DFT results

Formula; Symmetry; Case; Theory; IE (semilocal DFT) [eV]; Electron affinity Eea calculated with a semilocal XC functional [eV]
calcium tin fluoride CaSnF6; R-3; (01-12) face, atoms: as cut; r²SCAN+rVV10; 10.88; 4.28